Calculated properties

[r2SCAN+rVV10] freestanding HfO2 membrane with (111) faces and 5 cation layers, derived from the polar oIII polymorph (Pca2_1), polar axis c, at +1.5% biaxial strain, bare (remark: not checked against measurements): mean cation–O bond length for 2-coordinate O on the negatively polarized surface = 1.99 Å, mean Bader charge on O atoms coordinated to 2 cations on the negatively poled surface = -1.25 e, mean cation–O bond length for 3-coordinate O on the negatively polarized surface = 2.15 Å, mean Bader charge on O atoms coordinated to 3 cations on the negatively poled surface = -1.34 e, mean cation–O bond length for 4-coordinate O on the negatively polarized surface = 2.20 Å, mean Bader charge on O atoms coordinated to 4 cations on the negatively poled surface = -1.33 e
[r2SCAN+rVV10] a free-standing (101) film of 8 cation layers cut from polar orthorhombic (Pca21) Hf0.5Zr0.5O2, polar axis c, Hf and Zr in alternate planes, with 1 × (Cl⁻ added on the positive face and H⁺ added on the negative face) per 37 Å² cell (remark: not checked against measurements): mean cation–O bond length for 2-coordinate O on the negatively polarized surface = 1.98 Å, mean Bader charge on O atoms coordinated to 2 cations on the negatively poled surface = -1.25 e, mean cation–O bond length for 3-coordinate O on the negatively polarized surface = 2.15 Å, mean Bader charge on O atoms coordinated to 3 cations on the negatively poled surface = -1.32 e, average cation–OH bond length for 2-fold coordinated OH on the negative polar surface = 2.23 Å, average Bader charge of OH coordinated to 2 cations on the negatively polarized surface = -0.71 e
[r2SCAN+rVV10] a free-standing (111) film of 5 cation layers cut from polar orthorhombic (Pca21) ZrO2, polar axis c, bare (remark: not checked against measurements): mean cation–O bond length for 2-coordinate O on the negatively polarized surface = 2.00 Å, mean Bader charge on O atoms coordinated to 2 cations on the negatively poled surface = -1.25 e, mean cation–O bond length for 3-coordinate O on the negatively polarized surface = 2.15 Å, mean Bader charge on O atoms coordinated to 3 cations on the negatively poled surface = -1.34 e, mean cation–O bond length for 4-coordinate O on the negatively polarized surface = 2.21 Å, mean Bader charge on O atoms coordinated to 4 cations on the negatively poled surface = -1.34 e